{"formula": "W2VC2N", "sg": "Amm2, #38", "xc": "LAK", "electronic DOS in a window of about ±0.2 eV centered on the Fermi energy [states/eV per atom]": 0.092}
{"formula": "ZnRhRuZr", "sg": "Pmmm, #47", "xc": "HISS", "electronic DOS in a window of about ±0.2 eV centered on the Fermi energy [states/eV per atom]": 0.324, "average electron speed at the Fermi level [10⁵ m/s]": 6.247}
{"formula": "rhombohedral NiPrO3", "xc": "DFT-PBEsol", "electronic DOS in a window of about ±0.2 eV centered on the Fermi energy [states/eV per atom]": 1.798, "degree of spin polarisation around EF [%]": 76.31, "maximum atom-resolved spin moment [μ_B]": 1.620}
{"formula": "CuAgScSi", "sg": "F-43m, #216", "xc": "DFT-PBEsol", "electronic DOS in a window of about ±0.2 eV centered on the Fermi energy [states/eV per atom]": 0.299, "average electron speed at the Fermi level [10⁵ m/s]": 7.648, "direction-averaged Drude plasma frequency [eV]": 5.581, "direction-averaged resistivity scaling figure of merit (ρ0λ) [10⁻¹⁶ Ω m²]": 12.42}
{"formula": "GaPt6Sb", "sg": "Fm-3m, #225", "xc": "r2SCAN+SOC", "electronic DOS in a window of about ±0.2 eV centered on the Fermi energy [states/eV per atom]": 0.415}
{"formula": "WCu5", "sg": "C2/m", "xc": "HSE12s", "electronic DOS in a window of about ±0.2 eV centered on the Fermi energy [states/eV per atom]": 0.439}
{"formula": "CaRu2GeAs", "sg": "I4mm", "case": "+1% biaxial strain in the (100) plane", "xc": "rVV10", "electronic DOS in a window of about ±0.2 eV centered on the Fermi energy [states/eV per atom]": 0.586, "elastic strain energy [meV per atom]": 1.930, "average in-plane stress (σxx + σyy)/2 (tensile > 0) [GPa]": 1.607}
{"formula": "BaAgAu2Zn", "sg": "I-4m2", "xc": "r2SCAN+SOC", "electronic DOS in a window of about ±0.2 eV centered on the Fermi energy [states/eV per atom]": 0.417}